Crystal  System  Functional  Mean Born effective charge of Ga [e]  Mean Born effective charge of Zr [e]  Mean Born effective charge of Hf [e]  Mean Born effective charge of O [e]
monoclinic (P21/c) Hf0.25Zr0.75O2 with Ga on 6.25% of the cation sites and compensating vacancies on 1.56% of the O sites  stress-free, one quasi-random Zr23Hf7Ga2O63 cell  r2SCAN+rVV10  3.50  5.23  5.19  -2.60